DFT (PBE) predicts that a sheet of GeTaVS6 (+6% uniaxial strain in its plane, at right angles to a shortest lattice vector) has an ionization potential of 5.76 eV.
hybrid DFT (HSE06) gives a freestanding sheet of Pt<sub>4</sub>S<sub>4</sub>Te<sub>3</sub>Se (remark: doubtful) an ionization potential of 5.39 eV.
DFT (PBE) gives a freestanding sheet of SnSe (both in-plane lattice constants changed by +2.25%) an ionization potential of 4.63 eV.
DFT (PBE) predicts that a freestanding sheet of Sn<sub>4</sub>S<sub>5</sub>Se<sub>3</sub> (remark: doubtful) has an ionization potential of 5.94 eV.
DFT (LDA) gives a freestanding sheet of Bi<sub>2</sub>Se<sub>3</sub> an ionization potential of 6.15 eV.
PBE+D3 gives a freestanding sheet of Bi<sub>2</sub>Te<sub>3</sub> an ionization potential of 5.22 eV.
DFT (PBE) predicts that a freestanding sheet of HfZrSe<sub>4</sub> (uniaxial strain ε<sub>xx</sub> = +3%, x ∥ shortest lattice vector) has an ionization potential of 5.72 eV.
revPBE gives a freestanding sheet of GeS (both in-plane lattice constants changed by +2.4%) an ionization potential of 5.14 eV.
HSE06@PBE gives a freestanding sheet of CaH<sub>4</sub>ZnO<sub>4</sub> an ionization potential of 5.95 eV.
vdW-DF-cx predicts that a freestanding sheet of PbSn<sub>3</sub>O<sub>4</sub> (remark: doubtful) has an ionization potential of 5.05 eV.
DFT (r2SCAN) predicts that a freestanding sheet of ScGe<sub>2</sub>SbS<sub>5</sub> (uniaxial strain ε<sub>xx</sub> = +1%, x ∥ shortest lattice vector) (remark: doubtful) has an ionization potential of 6.61 eV.
DFT (PBEsol) gives a freestanding sheet of SnS<sub>2</sub> an ionization potential of 6.73 eV.
DFT (r2SCAN) gives a freestanding sheet of GaSbTe<sub>3</sub> (remark: doubtful: the k-points may have missed a band edge, or a crossing of bands) an ionization potential of 4.87 eV.
hybrid DFT (HSE06) predicts that a freestanding sheet of LiGaCl<sub>4</sub> has an ionization potential of 8.84 eV.
DFT (PBE) predicts that a freestanding sheet of GaSe (uniaxially strained in-plane by +1.5%, normal to a shortest lattice vector) has an ionization potential of 5.77 eV.
DFT (PBEsol) predicts that a freestanding sheet of B<sub>2</sub>PN (both in-plane lattice constants changed by -1.5%) has an ionization potential of 4.64 eV.